DFT results

compound & symmetry & theory & result \\
\hline
Heusler LiIrGa$_{2}$ & - & r2SCAN+rVV10 & G 45 GPa; elastic modulus 121 GPa \\
Tc$_{3}$Co & P6$_{3}$/mmc & OFR2 & net magnetization 0.0 μ_B/atom \\